Computed values

r2SCAN run on ScZrAl [P4/nmm, No. 129] finished: mean Bader effective charge Q_B of Zr = 0.47 e, mean Bader effective charge Q_B of Al = -1.25 e
r2SCAN run on Fe₃Ge [Pmmn, No. 59] finished: calculated E_gap = 0.0 eV
r2SCAN run on SrIr4SnP2 [P4/mmm] finished: mean imaginary part of the interband dielectric function from 800 to 2500 nm = 23
r²SCAN+rVV10 run on RbTl2LaCl6 [R3] finished: electron DOS effective mass = 23 m_e, CB effective density of states at 300 K = 2.7e+21 cm^-3, gap to the next-higher conduction band = 0.07 eV, hole effective mass m_p* = 4.2 m_e, hole density-of-states effective mass = 4.2 m_e, effective density of states for holes at T = 300 K = 2.1e+20 cm^-3
r2SCAN run on Ta3NiB3 [Cmcm] finished: electric field gradient (EFG) V_zz at nickel nuclei = 3.79 ×10²¹ V/m², asymmetry parameter of the electric field gradient at Ni = 0.39, magnitude of C_Q(Ni) = 14.8 MHz, Ni NQR frequency ν_NQR (highest line) = 7.61 MHz
r²SCAN+U run on CaLaMn₂O₆ [P2₁/m, No. 11] finished: partial DOS of Ca 3d states at E_F per eV and Ca atom = 0.006, partial DOS of La 5d states at E_F per eV and La atom = 0.007, partial DOS of La 4f states at E_F per eV and La atom = 0.002, partial DOS of Mn 3d states at E_F per eV and Mn atom = 0.35, partial DOS of O 2p states at E_F per eV and O atom = 0.078
r2SCAN run on Ni₆Ge₂B [P-62m, No. 189] finished: electric field gradient (EFG) V_zz at germanium nuclei = 8.72 ×10²¹ V/m², asymmetry parameter of the electric field gradient at Ge = 0.00, magnitude of C_Q(Ge) = 41.3 MHz, Ge NQR frequency ν_NQR (highest line) = 6.88 MHz, electric field gradient (EFG) V_zz at boron nuclei = -0.29 ×10²¹ V/m², asymmetry parameter of the electric field gradient at B = 0.00
r2SCAN run on NaGa(SeO₃)₂ [Pnma, No. 62] finished: E_form = -1.4 eV per atom